interstitial H in amorphous In-Y oxide (In:Y = 5:1) was studied in HSE06 (relaxed in HSE06) (remark: a learned potential made the glass; not checked against measurements; some of its traps are shallow in r2SCAN, and may ionise in a larger cell), where its standard deviation over sites of the energy as a hydroxyl beside two trapped electrons less that as a hydride (charge -1) equals 0.36 eV.

Within HISS, interstitial H in amorphous In-Sn-O with an In/Sn atomic ratio of 1/1 (remark: a learned potential made the glass; not checked against measurements; some of its traps are shallow in r2SCAN, and may ionise in a larger cell) is found to have a standard deviation over sites of the energy as a hydroxyl beside two trapped electrons less that as a hydride (charge -1) of 0.70 eV.

Within HSE06 hybrid DFT, interstitial H in amorphous In-Hf-O with an In/Hf atomic ratio of 5/1 (remark: a learned potential made the glass; not checked against measurements; some of its traps are shallow in r2SCAN, and may ionise in a larger cell) is found to have a standard deviation over sites of the energy as a hydroxyl beside two trapped electrons less that as a hydride (charge -1) of 0.40 eV.

Within HSE06 hybrid DFT, interstitial H in amorphous In-Si-O with an In/Si atomic ratio of 14/1 (remark: a learned potential made the glass; not checked against measurements; some of its traps are shallow in r2SCAN, and may ionise in a larger cell) is found to have a standard deviation over sites of the energy as a hydroxyl beside two trapped electrons less that as a hydride (charge -1) of 0.33 eV.